DFT results

r2SCAN+rVV10 predicts that the reaction Ru(tmm)(CO)3 → Ru(tmm)(CO)2* + CO (Ru(tmm)(CO)3 = tricarbonyl(trimethylenemethane)ruthenium) at a full inhibitor layer of aniline (bound by aniline → C6H6N* + H*; 1.7 per nm²), less one molecule per cell, on clean amorphous HfO2 (1.19 nm² supercell) (remark: one patch of a glass that a learned potential made; the reference layer relaxed to a lower form) has a reacting Ru-O distance at the transition state of 2.99 Å and a reacting Ru-C distance at the transition state of 2.95 Å. r2SCAN+rVV10 predicts that the reaction [C7H5O2]* + Ru(tmm)(CO)3 → [C7H5O2]Ru(tmm)(CO)2* + CO (Ru(tmm)(CO)3 = tricarbonyl(trimethylenemethane)ruthenium) at a full inhibitor layer of benzoic acid (bound by PhCOOH + OH* → C7H5O2* + H2O; 3.4 per nm²), less one molecule per cell, on a-SiO2 with a surface OH coverage of 4.1 per nm² (1.45 nm² supercell) (remark: an unconfirmed saddle; one patch of a glass that a learned potential made; the slab has a lower form) has a reacting Ru-O distance at the transition state of 2.62 Å and a reacting Ru-C distance at the transition state of 2.78 Å. r2SCAN+rVV10 gives the reaction [C4H9O3P]* + Ru(tmm)(CO)3 → [C4H9O3P]Ru(tmm)(CO)2* + CO (Ru(tmm)(CO)3 = tricarbonyl(trimethylenemethane)ruthenium) at a full inhibitor layer of butylphosphonic acid (bound by BuPO3H2 → PC4H10O3* + H*; 2.8 per nm²), less one molecule per cell, on OH-covered wurtzite CoO(0001) (5.7 bridging OH/nm²) as a model for the native oxide on Co (1.40 nm² supercell) (remark: an unconfirmed saddle) a reacting Ru-O distance at the transition state of 2.64 Å and a reacting Ru-C distance at the transition state of 2.69 Å. r2SCAN+rVV10 predicts that the reaction Ru(tmm)(CO)3 → Ru(tmm)(CO)2* + CO (Ru(tmm)(CO)3 = tricarbonyl(trimethylenemethane)ruthenium) at a full inhibitor layer of acetylacetone (enol) (bound by Hacac + OH* → C5H7O2* + H2O; 2.5 per nm²), less one molecule per cell, on Ru(0001) surface covered by disordered RuO2 with 3.8 OH/nm² (Ru native-oxide model) (1.57 nm² supercell) (remark: a spectator ligand has slipped on or left its metal; an unconfirmed saddle; one patch of a glass that a learned potential made) has a reacting Ru-O distance at the transition state of 2.70 Å and a reacting Ru-C distance at the transition state of 1.93 Å. r2SCAN+rVV10 predicts that the reaction Ru(tmm)(CO)3 → Ru(tmm)(CO)2* + CO (Ru(tmm)(CO)3 = tricarbonyl(trimethylenemethane)ruthenium) at a full inhibitor layer of pyridine (bound by pyridine → C5H4N* + H*; 2.0 per nm²) on amorphous MoO3, OH coverage 4.1 nm⁻² (native MoOx model) (1.46 nm² supercell) (remark: its electronic state is in doubt; one patch of a glass that a learned potential made) has a reacting Ru-O distance at the transition state of 2.77 Å and a reacting Ru-C distance at the transition state of 2.67 Å.